{"formula": "SrAu3Si2", "sg": "C2/m", "case": "(100) surface, 7.3 Å film", "xc": "HISS", "WF [eV]": 3.4}
{"formula": "RhSn4 (0 0 1) surface", "sg": "I41/acd, no. 142", "case": "17.4 Å film", "xc": "WC", "WF [eV]": 4.2}
{"formula": "NiTa2Se6", "case": "Bi on the Se site (Bi_{Se}) (site 2 of 3) in a sheet, 1 in 18", "xc": "HISS", "remark": "doubtful", "WF [eV]": 5.3}
{"formula": "AgSn4Se5 (1 1 0) surface", "sg": "I4/m, no. 87", "case": "13.0 Å film", "xc": "r2SCAN+D3(BJ)+SOC", "WF [eV]": 4.6}
{"formula": "BaCo2Ge2 (1 0 0) surface", "sg": "I4/mmm, no. 139", "case": "7.9 Å film", "xc": "GGA-PBEsol", "WF [eV]": 3.1}
{"formula": "MoPd5", "case": "slab cut parallel to the (10-10) plane, about 8 Å thick ({11-20} on the underlying hexagonal axes)", "xc": "GGA-PBEsol", "WF [eV]": 4.9}
{"formula": "ordered Sc2S0.5Te2.5 (1 0 0) surface", "sg": "C2/m, no. 12", "case": "8.4 Å film", "xc": "r²SCAN", "WF [eV]": 5.0}
{"formula": "Sc2PtPd (1 1 0) surface", "sg": "Fm-3m, no. 225", "case": "6.9 Å film", "xc": "r2SCAN+SOC", "WF [eV]": 3.7}
{"formula": "Ca3Zn2As4 (0 1 0) surface", "sg": "C2/m, no. 12", "case": "6.2 Å film", "xc": "GGA-PBEsol", "WF [eV]": 3.6}
{"formula": "Co3Pd3Ni", "sg": "R3m", "case": "(11-20) surface, 3.9 Å film", "xc": "GGA-PBEsol", "WF [eV]": 4.7}
{"formula": "VHfTaO6", "sg": "P42nm", "case": "(100) surface, 7.1 Å film", "xc": "GGA-PBEsol", "WF [eV]": 4.7}
{"formula": "La2AsSe (1 1 0) surface", "sg": "P4/mmm, no. 123", "case": "9.1 Å film", "xc": "r2SCAN+SOC", "remark": "doubtful", "WF [eV]": 2.7}
{"formula": "La2AgSi (0 1 0) surface", "sg": "P21/m, no. 11", "case": "4.4 Å film", "xc": "mBEEF", "WF [eV]": 2.6}
{"formula": "TiPt2Al4 (0001) surface", "sg": "R-3m, no. 166", "case": "13.8 Å film", "xc": "HSE", "WF [eV]": 4.3}
{"formula": "Cr2As (1 0 0) surface", "sg": "P4/nmm, no. 129", "case": "5.2 Å film", "xc": "PBEsol+SOC", "remark": "doubtful", "WF [eV]": 4.2}
{"formula": "Au3In2Sb (0 1 0) surface", "sg": "Cmcm, no. 63", "case": "7.4 Å film", "xc": "r²SCAN", "WF [eV]": 4.3}